{"formula": "Mn5Fe2Ni7", "sg": "P4/mmm, No. 123", "xc": "MEAM (force field)", "average volume per atom [Å3/atom]": 11.7}
{"formula": "Mg6CdAl", "sg": "P4/mmm, No. 123", "xc": "LAK", "average volume per atom [Å3/atom]": 21.2}
{"formula": "Ti5VSn2O2", "sg": "Amm2, No. 38", "case": "at 3 GPa", "xc": "PBEsol", "average volume per atom [Å3/atom]": 14.1}
{"formula": "OsS2Br12", "sg": "C2/m, No. 12", "case": "at 0.5 GPa", "xc": "r2SCAN+rVV10", "average volume per atom [Å3/atom]": 29.9}